Calculated properties

Task: estimate the DFT-PBEsol result for ordered CuCoCl3I0.5Br0.5 (space group P1).
Answer: density of states within about 0.4 eV of the Fermi energy 0.697 states/eV per atom, Hill shear modulus 5.27 GPa, VRH Young's modulus 12.58 GPa, largest normal-mode wavenumber at the simulation cell's Brillouin-zone center 348.8 cm-1, largest atomic spin magnetic moment 2.493 Bohr magnetons and alloy formation enthalpy from the P1 parent compounds CuCoCl3I and CuCoCl3Br 0.184 meV per atom

Q: What does SevenNet-l3i5 (machine-learned potential) give for BaGe7As6P6 (space group P-1)?
A: The B_0 is 30 GPa.

Task: estimate the DFT-r2SCAN result for Sc4C2SbTe (space group P-6m2).
Answer: length of lattice vector a 3.495 Å, c lattice constant 13.70 Å, density ρ 5.192 g/cm3, mean distance to the closest neighbouring atom 2.508 Å and shortest nearest-neighbor distance 2.337 Å

Task: estimate the DFT-PBEsol result for CsSmS2 (space group R-3m).
Answer: density of states within about 0.2 eV of the Fermi energy 2.182 states/eV per atom, average Fermi velocity 0.496 10⁵ m/s, spin polarization around the Fermi energy 100 % and largest atomic spin magnetic moment 5.238 Bohr magnetons

Q: What does HISS give for MnFeB2 (space group Amm2)?
A: The density of states within about 0.2 eV of the Fermi energy is 0.154 states/eV per atom, the spin polarization around the Fermi energy is 12.63 % and the largest atomic spin magnetic moment is 3.231 Bohr magnetons.

Task: estimate the DFT-PBEsol result for the (010) surface of CrIrCo2 (space group Cmcm) (8.8 Å film) (remark: doubtful).
Answer: surface energy σ 3.42 J/m2

Q: What does DFT-PBEsol give for TiMnRuAl (space group F-43m)?
A: The magnetic moment per atom is 0.48 Bohr magnetons per atom.

Q: What does rSCAN give for a neutral Ge self-interstitial (Ge_i) in Si3CGe2 (space group P3m1) (24-atom cell, from the pure elements) (remark: doubtful: it includes the strain energy of another functional's geometry)?
A: The energy of formation is 1.07 eV.

Task: estimate the DFT-r2SCAN result for CoPd2Pt (space group R3m).
Answer: density of states within about 0.4 eV of the Fermi energy 0.975 states/eV per atom, spin polarization around the Fermi energy -44.82 % and largest atomic spin magnetic moment 2.174 Bohr magnetons

Q: What does HSEsol give for Cs2CaClI3(010) surface (space group Immm) (15.1 Å film)?
A: The theoretical band gap is 4.58 eV.

Task: estimate the DFT-HSE06 result for Sn-site Sb (Sb_Sn) (site 1 of 2) in Pd12AgSn3 (space group P4/mmm) (1 in 6).
Answer: energy of substitution 0.25 eV

Q: What does rVV10 give for Br substituting for Se (site 2 of 4) in HfSnS2Se2 (space group P3m1) (1 in 16)?
A: The theoretical gap between the highest occupied and lowest unoccupied levels is 0.000 eV.